First-principles data

crystal & space group & case & functional & remark & result \\
\hline
a-In-Ga-O (cation ratio In:Ga = 1:2) & - & Ga atom (bonded to 6 O at 1.95 to 2.22 Å), defect-free, quenched sample 7 & r2SCAN with semicore states & such values missed their lab check; a learned potential made the glass & gallium-71 quadrupolar coupling C_Q 12.8 MHz \\
monoclinic ZrO2 & - & N at an interstitial site, net spin 1 μB at charge +4 and 0 μB at charge +3, in a metastable form at charge +4 & HISS & one charge is never the lowest (negative U); the host itself traps this carrier about as well; this method missed its lab check & (3+/4+) charge transition level above the VBM 0.50 eV; (3+/4+) charge transition level below the CBM 5.64 eV \\
vapor-phase HBr addition to MoO2Br2 producing MoO(OH)Br3 & - & - & ωB97X-D3(BJ) & - & Hirshfeld charge q_Mo in reactant 1 0.83 e; d(H–Br) of the reacting bond in the second reactant 1.42 Å; MBO(H–Br) for the reacting bond in the second reactant 0.99 \\
a-In-Zn-O (cation ratio In:Zn = 1:3) & - & O atom (bonded to 1 In and 3 Zn; 2.86 Å from the defect) at an O vacancy holding one H (charge +1; as H on metal; the missing O was bonded to 1 In and 3 Zn; nearest metals Zn at 1.8 Å, In at 2.1 Å, Zn at 2.5 Å, Zn at 2.6 Å and Zn at 2.9 Å) & r2SCAN meta-GGA & not checked against measurements; a learned potential made the glass; without the cell's charged background, about 0.2 eV higher per unit of positive charge; with the core hole its sign may differ & initial-state contribution to the O 1s binding energy shift from the average over O atoms in the defect-free film -0.04 eV; initial-state oxygen 1s core-electron binding energy minus that of the same atom without the defect 0.20 eV \\
pristine Ru(0001) & - & O atom (bonded to N, and to Ru of the surface) of intact adsorbed Co(CO)3(NO), coverage 0.99 per nm² & r2SCAN on r2SCAN+rVV10 geometries & partly dissociated, with a bond stretched by over 18% & Bader atomic charge q(O) in the electronic ground state -0.56 e; net Bader charge of the core-ionized oxygen atom, core-hole charge included -0.45 e; gain in QTAIM electron population of the adsorbate due to the core hole (exaggerates the charge transfer) 0.86 \\
bixbyite In2O3 & Ia-3 & Mo on In's site next to N on O's site, charge +2, on the In site with 6 O at 2.13 to 2.23 Å, atom: O with 1 Mo at 1.90 Å and 3 In at 2.30 to 2.42 Å, 1.9 Å from the defect & HSE06 ΔSCF on r2SCAN geometries & such values missed their lab check & O 1s XPS chemical shift relative to the defect-free host 1.35 eV \\
hydroxylated wurtzite ZnO (10-10) with terminal OH, bridging OH and H2O densities of 3.0, 3.0 and 3.0 nm⁻² respectively & - & reaction O-H* + Si2Cl6 → O-Si(SiCl3)Cl2* + HCl (first ligand exchange; SiCl3 = trichlorosilyl), 1.34 nm² cell & RPBE//r2SCAN+rVV10 & not checked against measurements; that state lies past the path's highest saddle & adsorption energy of the reactant before it reacts (negative values mean binding) 0.76 eV \\
non-crystalline In–Ga–Zn oxide with [In]:[Ga]:[Zn] = 1:3:6 & - & Ga atom (with a share of the trapped electrons; neighbours O at 1.86, 1.88 and 1.90 Å; nearest metal Zn at 2.45 Å; 1.64 Å from the defect) at an O vacancy (charge 0; the missing O was bonded to 1 Ga and 3 Zn; nearest metals Zn at 1.5 Å, Ga at 1.6 Å, Zn at 2.0 Å, Zn at 2.7 Å and Zn at 3.5 Å) & LAK ΔSCF on r2SCAN geometries & not checked against measurements; a learned potential made the glass & ΔEB(Ga 2p) with respect to the pristine-film Ga average -0.61 eV \\